Ru2Al3 (I4/mmm), randomly placed interstitial C atoms, 6.0 per 100 lattice sites, atoms at rest, averaged over directions
functional: LDA + Kubo-Greenwood on PBEsol geometries
remark: not checked against measurements
residual (zero-temperature) resistivity: 175 uOhm cm
residual resistivity per unit defect concentration: 29 μΩ cm per % of sites

an intermediate of the gas-phase ligand exchange Ti(CH3)Cl3 + Zn(C2H5)2 → Ti(C2H5)Cl3 + Zn(C2H5)(CH3), singlet, whose only reacting bonds are the old Ti-C and the new Ti-C, off the path
functional: PBE0-D3(BJ)//ωB97X-D3(BJ)
remark: not checked against measurements
relative enthalpy at 298 K (vs. separated reactants): -46.6 kJ/mol

a-SiO₂ slab carrying 1.4 free OH per nm² of surface, etch step (*O)3SiF + HF(g) + NH3(g) → (*O)2SiF2 + *OH + NH3(g) (HF breaking the Si-O back bond, with NH3 as the proton's relay), Si site with initial bond lengths Si-F 1.58 Å and Si-O 1.62, 1.64, 1.66 Å, breaking the 1.66 Å bond, 1.45 nm² cell
functional: r2SCAN+rVV10
remark: one patch of a glass that a learned potential made; one site of one small amorphous model; the surface is metastable, as it has a lower form
ZPVE correction to ΔE_coads of the two molecules in the pre-reaction state: 0.16 eV

H:3C-SiC(001) (2×1 reconstruction), reaction SiH4(g) + H* → SiH3* + H2(g) (exchange with a surface group; the molecule's Si atom gives one of its own H atoms to the leaving group, and takes the surface's) at a surface Si atom, 1.52 nm² surface cell
functional: RPBE//r2SCAN+rVV10
remark: not checked against measurements
activation barrier from the adsorbed state: 2.26 eV
transition-state energy relative to the separated reactants: 2.37 eV
reverse barrier from the adsorbed products: 2.00 eV
energetic span δE, max(Ej − Ei) with state j after state i, desorption included: 2.37 eV

monoclinic HfO₂, Lu_{Hf}–Cuᵢ pair, charge +1, spin 1/2, about C1 symmetry, nucleus: O with 1 Cu at 1.91 Å, 2 Hf at 2.11 to 2.18 Å and 1 Lu at 2.25 Å, 1.91 Å from the atom with the most spin
functional: DD-PBE0 on HSE06 geometries
¹⁷O A_iso: -38.8 MHz
electron–nuclear dipolar coupling constant T for ¹⁷O (A∥ = A_iso + 2T): -16.8 MHz
¹⁷O NQCC: -3.82 MHz
net spin within the atom's Voronoi cell: 0.094 electrons

H(ads) on Mo₃Si(110) (Si termination, F precoverage 14.8 nm⁻²), surface cell area 1.35 nm²
functional: r2SCAN+rVV10//rev-vdW-DF2
remark: the same calculation in rev-vdW-DF2 missed its lab check on clean surfaces; the surface itself rearranges; the layer rearranges into a lower form than its reference; may include a further rebuilding of the surface
energy of formation from H₂(g): -0.33 eV
ΔE_ads relative to the clean surface (positive = weaker adsorption): -0.19 eV

amorphous oxide of In and Ga in the atomic ratio 1:2, O atom (of a hydroxyl; neighbours Ga at 1.93 Å (which has 5 O), In at 2.41 Å (7 O); H at 0.971 Å; 0.97 Å from the defect) at interstitial H (charge +1; as a hydroxyl; nearest metals Ga at 2.3 Å, In at 2.7 Å, Ga at 3.1 Å, In at 3.3 Å and Ga at 3.3 Å)
functional: HSE06 on r2SCAN geometries
remark: such values missed their lab check; a learned potential made the glass; the sign means little, as η is near 1
¹⁷O quadrupole coupling constant (C_Q): 6.35 MHz
electric-field-gradient (EFG) asymmetry η: 0.99

BCl3 adsorbed on hydroxylated monoclinic ZrO2(001), with 7.5 bridging OH per nm², coverage 0.93 per nm², intact
functional: HSE06-D3//r2SCAN+rVV10
remark: not checked against measurements
Ead (negative values indicate attraction to the surface): -2.16 eV